First-principles data

crystal; space group; case; method; remark; result
CrUBa2O6; Fm-3m; -; HSE06; -; largest on-site spin moment 2.807 μ_B
NiCuO2; C2/m; spins up-up-down; HSE06; -; largest on-site spin moment 1.692 μ_B
FeNi2Se4; C2/m; spins up-up-down; HSE06; -; largest on-site spin moment 2.856 μ_B
MnS6F2; C2/m; spins ferromagnetic; r2SCAN; -; largest on-site spin moment 4.456 μ_B
CrGa2TeO8; Cmmm; +2.4% biaxial strain in the (001) plane, other dimensions held; LAK; -; largest on-site spin moment 2.213 μ_B
NiCr2SnO6; R3; -1.5% biaxial strain in the (11-20) plane; PBEsol; -; "largest on-site spin moment 2.782 μ_B; total energy per atom referenced to zero strain 4.884 meV atom⁻¹; ⟨σ_∥⟩ (tension positive) -4.873 GPa"
oxygen (O); P42/mnm; -; SOGGA; -; "largest on-site spin moment 0.805 μ_B; median energy of optical transitions 13.91 eV"
CrMn2Pd; Fm-3m; on the lattice of CrMn2Ni; PBEsol; doubtful; largest on-site spin moment 2.525 μ_B
Pt3Fe4Mn; Pm; +2% biaxial strain in the (001) plane; r2SCAN; doubtful: the cells may differ in a second way, such as a distortion that only some of them made, so their differences needn't come from the stated change; "largest on-site spin moment 3.869 μ_B; total energy per atom referenced to zero strain 9.489 meV atom⁻¹; ⟨σ_∥⟩ (tension positive) 4.766 GPa"
AuCeOS; Cmme; -; HSE06; -; largest on-site spin moment 0.933 μ_B
CmCl3; P63/m; +3.6% shear strain between [11-20] and [1-100]; PBEsol+U; -; "largest on-site spin moment 6.767 μ_B; total energy per atom referenced to zero strain 1.728 meV atom⁻¹; tangential stress 0.632 GPa"
RbNaMnH6; F-43m; -; WC; -; "largest on-site spin moment 2.969 μ_B; E_MCA (positive: easy axis, negative: easy plane) 0.000 meV atom⁻¹; magnetocrystalline anisotropy energy density (positive for an easy axis) 0.000 MJ/m³; orbital moment m_orb of the most strongly magnetic element 0.006 μ_B"
SbTiO3; R3m; -; vdW-DF-cx+U+SOC; -; "largest on-site spin moment 0.903 μ_B; maximum on-site orbital magnetic moment (absolute value) 0.001 μ_B"
PtSnVSe6; Cm; spins alternating (110) planes; HSE06+D3(BJ); -; largest on-site spin moment 1.835 μ_B
VKSe2O8; C2/m; on the lattice of KVS2O8; sX-LDA; -; largest on-site spin moment 1.919 μ_B
ZrMnY2S6; R3; spins parallel; HSE06; -; largest on-site spin moment 4.445 μ_B
CuFeAg2As2O8; P-4; -; HSE06; doubtful: it relaxed to a cell whose proportions differ from the given one's by over 8%; largest on-site spin moment 3.539 μ_B
AgVI4; C2; -; PBEsol; -; largest on-site spin moment 1.856 μ_B
Cu3BaO4; Cmmm; -1.5% uniaxial strain along [100]; HSE06; doubtful; largest on-site spin moment 0.646 μ_B
UPt; Cmcm; -; PBEsol+SOC; doubtful: a label or description may not fit the structure that was computed; largest on-site spin moment 0.454 μ_B
A-site-ordered perovskite Sn4Cu3SrO12; -; -; HSE06; -; largest on-site spin moment 0.724 μ_B
MnNa2I6; Fm-3m; -; HSEsol; -; largest on-site spin moment 4.038 μ_B
RuRbO3; P21/c; -; PBEsol; "not the ground state; doubtful"; largest on-site spin moment 0.110 μ_B
CrTiHf2N4; Imma; Imma order with 62% unlike pairs; HSE06; -; largest on-site spin moment 2.537 μ_B
IrCs4S4; C2/m; -1.5% uniaxial strain along [100]; HSE06; not the ground state; "largest on-site spin moment 1.465 μ_B; total energy per atom referenced to zero strain 0.433 meV atom⁻¹; uniaxial stress (tension positive) -0.256 GPa"
FeK2RbF6; P21/c; -; PBE+U; -; largest on-site spin moment 4.430 μ_B
Ni2FeRhO6; R3; R3 order with 50% unlike pairs; HSE06; doubtful; largest on-site spin moment 4.201 μ_B
PtSn2VSe8; P3m1; +1.6% uniaxial strain along [0001]; HSE06; -; largest on-site spin moment 1.527 μ_B
VTiZr2S8; P-3m1; at 1 GPa; rev-vdW-DF2; -; largest on-site spin moment 1.098 μ_B
K2H4CoTe2O10; P-1; -; HSE12s; -; "largest on-site spin moment 0.899 μ_B; median energy of optical transitions 5.573 eV"
FeAuClBr3; P1; -; PBEsol; -; largest on-site spin moment 3.578 μ_B
NiCo2Ca2Ge2; Pmma; -; PBE; -; largest on-site spin moment 0.170 μ_B